[RPBE] diffusion of the pair of substitutional S and a vacancy on Co sites along the Σ5 (310)[001] symmetric tilt grain boundary in fluorite CoSi2 (remark: not checked against measurements; the defect's lowest form includes an antisite, and might come apart): segregation energy referenced to the identical defect in bulk CoSi2 (negative values favor segregation) = -2.56 eV